First-principles data

- CaMgHf2P4 (space group P4/mmm): MACE-MPA-0 (machine-learned potential) G_Hill 58.65 GPa, Hill Young's modulus EH 146.0 GPa, C11 217.6 GPa, C12 26.94 GPa, C13 35.60 GPa, C33 227.0 GPa
- Ge7 Si6 Sn1 (space group R3m), -1% uniaxial strain along [0001]: GFN1-xTB (tight binding) elastic strain energy 0.835 meV atom⁻¹, uniaxial stress (+ tensile, − compressive) -1.145 GPa
- indium gallium arsenide (InGa₂As₃) (space group Imm2), +0.5% biaxial strain in the (010) plane: MACE-MPA-0 (machine-learned potential) (remark: without LO-TO splitting) highest optical phonon frequency at Γ 242 1/cm
- iridium palladium nickel germanide (IrPd₂NiGe₂) (space group P4̄m2), +2.4% uniaxial strain along [100], other dimensions held: GGA-PBEsol DOS within ~0.2 eV of EF 0.382 states/eV per atom, elastic strain energy 5.474 meV atom⁻¹, uniaxial stress (+ tensile, − compressive) 5.240 GPa
- Ge5 Si4 Sn1 (space group I4̄m2): GGA-PBEsol (remark: without LO-TO splitting) highest optical phonon frequency at Γ 393 1/cm
- hafnium vanadium sulfide (HfVS₄) (space group P3̄m1): LDA (VWN) DOS within ~0.4 eV of EF 0.453 states/eV per atom, spin polarisation near the Fermi level 49.01 %, largest single-site spin moment (m_max) 0.954 Bohr magnetons
- zirconium triselenide (space group P2₁/m), +1% uniaxial strain along [010]: RPBE calculated direct gap Eg,dir 0.805 eV
- RbCaF3 (space group Pm-3m): GW (G0W0 from PBEsol) calculated electronic band gap 10.15 eV; vs observed: band gap 10.8 eV (perovskite, impurity luminescence excitation spectrum)